[r2SCAN] MnNiP2 (space group Pmn21): net magnetization = 0.00 μ_B/atom
[r2SCAN] TaMnRuIr (space group F-43m): net magnetization = 1.22 μ_B/atom
[r2SCAN] Hf3FeSi3 (space group C2/m): net magnetization = 0.00 μ_B/atom
[r2SCAN+U] TiVO3 (space group R3c): net magnetization = 0.00 μ_B/atom
[r2SCAN+U] RbNa2CeBr6 (space group R3): net magnetization = 0.10 μ_B/atom
[r2SCAN+rVV10] EuAt2 (space group P-3m1): net magnetization = 0.00 μ_B/atom
[r2SCAN] Eu2Co4GeSi3 (space group P4mm): net magnetization = 0.01 μ_B/atom
[r2SCAN] Hf2CrCo3 (space group R-3m): net magnetization = 0.88 μ_B/atom
[r2SCAN+rVV10] Zn2NpI8 (space group C2/m): net magnetization = 0.00 μ_B/atom
[r2SCAN] Ba2Co4Si5 (space group Cmcm): net magnetization = 0.00 μ_B/atom
[r2SCAN+U] K3MgNp2O9 (space group P3m1): net magnetization = 0.00 μ_B/atom
[r2SCAN] Ti2Cu3Si (space group P63/mmc): net magnetization = 0.45 μ_B/atom
[r2SCAN] EuTiO3Br (space group C2/m): net magnetization = 1.00 μ_B/atom
[r2SCAN+rVV10] Na2ScPuTe4 (space group P2/m): net magnetization = 0.00 μ_B/atom
[r2SCAN] EuGeF6 (space group Fm-3m): net magnetization = 0.88 μ_B/atom
[r2SCAN] PdIrVS4 (space group Imma): net magnetization = 0.24 μ_B/atom
[r2SCAN] Sr6InAl2 (space group Immm): net magnetization = 0.06 μ_B/atom
[r2SCAN+U+rVV10] RbAg2CrCl8 (space group P-1): net magnetization = 0.00 μ_B/atom
[r2SCAN] AlAmTeO6 (space group P-31c): net magnetization = 0.67 μ_B/atom
[r2SCAN] Rb3K(O2)4 (space group I-42m): net magnetization = 0.00 μ_B/atom
[r2SCAN] VFeCoZn (space group F-43m): net magnetization = 0.00 μ_B/atom
[r2SCAN+U] Rb2Co3AcF12 (space group R-3): net magnetization = 0.56 μ_B/atom
[r2SCAN+U] Fr2NiF4 (space group I4/mmm): net magnetization = 0.00 μ_B/atom
[r2SCAN] Sc4FeZn3 (space group P4/mmm): net magnetization = 0.11 μ_B/atom
[r2SCAN] Mn2RhS4 (space group Imma): net magnetization = 0.00 μ_B/atom
[r2SCAN+rVV10] Ba2CdPaS5 (space group Cmc21): net magnetization = 0.00 μ_B/atom
[r2SCAN] Ti13Nb3 (space group Amm2): net magnetization = 0.07 μ_B/atom
[r2SCAN+rVV10] C2H8Cl3CuN (space group C2/c): net magnetization = 0.00 μ_B/atom
[r2SCAN] NiRh5Zn2B2 (space group P4/mbm): net magnetization = 0.15 μ_B/atom
[r2SCAN+rVV10] Cs3Sc2PuS6 (space group C2/m): net magnetization = 0.00 μ_B/atom
[r2SCAN] HgPu2O2 (space group I4/mmm): net magnetization = 0.00 μ_B/atom
[r2SCAN+U] NaAg2CrCl6 (space group P21/c): net magnetization = 0.30 μ_B/atom